{"compound": "Zn7O6S", "space_group": "R3", "method": "r2SCAN", "bulk modulus K [GPa]": 135}